Computed values

NiSeS (Pmn21), (110) surface
functional: r2SCAN+rVV10
surface energy σ: 0.61 J/m²

YTa3C4 (R-3m), (01-18) surface
functional: DFT-PBEsol
surface energy σ: 1.57 J/m²

Na$_3$Ge$_3$TaSi$_2$O$_{14}$ (P321), (10$\bar{1}$0) slab
functional: DFT (r2SCAN)
surface energy σ: 1.29 J/m²

CuZn5S5I (Pmc21), (010) surface
functional: r2SCAN+rVV10
surface energy σ: 0.17 J/m²